Simulation summary

We ran r2SCAN+rVV10 on CsTlHfCl6 (space group P-31c) and found that its number of electrons in occupied 3p states per Cl atom is 5.5 and its barycentre of the filled part of the Cl 3p band referenced to the valence band edge E_v is -1.52 eV.
When BeSiO3 (space group Ibam) is calculated with DFT (r2SCAN), the number of electrons in occupied 3p states per Si atom is 0.9, the barycentre of the filled part of the Si 3p band referenced to the valence band edge E_v is -4.68 eV, the number of electrons in occupied 2p states per O atom is 5.1 and the barycentre of the filled part of the O 2p band referenced to the valence band edge E_v is -2.94 eV.
We ran DFT (r2SCAN) on In2Mg15Sr2 (space group R-3m) and found that its number of electrons in occupied 5s states per In atom is 1.6, its In 5s-band center vs. E_F (occupied states) is -5.38 eV, its number of electrons in occupied 5p states per In atom is 3.4 and its In 5p-band center vs. E_F (occupied states) is -2.37 eV.
When Pu2LiCl8 (space group C2/m) is calculated with r2SCAN+rVV10, the number of electrons in occupied 6d states per Pu atom is 2.0, the number of electrons in occupied 5f states per Pu atom is 5.0, the Pu 5f-band center vs. E_F (occupied states) is -1.70 eV, the number of electrons in occupied 3p states per Cl atom is 5.3 and the Cl 3p-band center vs. E_F (occupied states) is -3.04 eV.
When Cs3CeF7 (space group Cm) is calculated with DFT (r2SCAN), the number of electrons in occupied 2p states per F atom is 5.6 and the barycentre of the filled part of the F 2p band referenced to the valence band edge E_v is -0.78 eV.
We ran r2SCAN+U on UCs2F6 (space group P-3m1) and found that its number of electrons in occupied 2p states per F atom is 5.5 and its barycentre of the filled part of the F 2p band referenced to the valence band edge E_v is -4.98 eV.
When GaLa3Te6 (space group Cmc21) is calculated with r2SCAN+rVV10, the number of electrons in occupied 5d states per La atom is 1.9, the number of electrons in occupied 4f states per La atom is 0.2, the barycentre of the filled part of the La 4f band referenced to the valence band edge E_v is -1.09 eV, the number of electrons in occupied 4s states per Ga atom is 1.1, the barycentre of the filled part of the Ga 4s band referenced to the valence band edge E_v is -6.84 eV and the number of electrons in occupied 4p states per Ga atom is 1.9.
When Ir6CaSi4 (space group P-6m2) is calculated with DFT (r2SCAN), the number of electrons in occupied 5d states per Ir atom is 8.1, the Ir 5d-band center vs. E_F (occupied states) is -3.41 eV, the number of electrons in occupied 3p states per Si atom is 2.8 and the Si 3p-band center vs. E_F (occupied states) is -4.86 eV.
When C12H10N2O4S (space group P-1) is calculated with r2SCAN+rVV10, the number of electrons in occupied 2p states per C atom is 2.8, the barycentre of the filled part of the C 2p band referenced to the valence band edge E_v is -4.69 eV, the number of electrons in occupied 1s states per H atom is 0.7, the barycentre of the filled part of the H 1s band referenced to the valence band edge E_v is -5.87 eV, the number of electrons in occupied 2p states per O atom is 4.6 and the barycentre of the filled part of the O 2p band referenced to the valence band edge E_v is -3.65 eV.
When CaSr3Sb2O9 (space group P21/c) is calculated with DFT (r2SCAN), the number of electrons in occupied 5s states per Sb atom is 0.7, the barycentre of the filled part of the Sb 5s band referenced to the valence band edge E_v is -7.51 eV, the number of electrons in occupied 5p states per Sb atom is 1.1, the barycentre of the filled part of the Sb 5p band referenced to the valence band edge E_v is -4.03 eV, the number of electrons in occupied 2p states per O atom is 5.2 and the barycentre of the filled part of the O 2p band referenced to the valence band edge E_v is -1.64 eV.
We ran r2SCAN+rVV10 on C30H38N6O4 (space group P-1) and found that its number of electrons in occupied 2p states per C atom is 2.8, its barycentre of the filled part of the C 2p band referenced to the valence band edge E_v is -5.43 eV, its number of electrons in occupied 1s states per H atom is 0.7, its barycentre of the filled part of the H 1s band referenced to the valence band edge E_v is -5.90 eV, its number of electrons in occupied 2p states per O atom is 4.6 and its barycentre of the filled part of the O 2p band referenced to the valence band edge E_v is -4.39 eV.
When RuMn2Se4 (space group C2/m) is calculated with DFT (r2SCAN), the number of electrons in occupied 3d states per Mn atom is 5.3, the Mn 3d-band center vs. E_F (occupied states) is -3.54 eV, the number of electrons in occupied 4d states per Ru atom is 7.1, the Ru 4d-band center vs. E_F (occupied states) is -2.41 eV, the number of electrons in occupied 4p states per Se atom is 4.6 and the Se 4p-band center vs. E_F (occupied states) is -3.78 eV.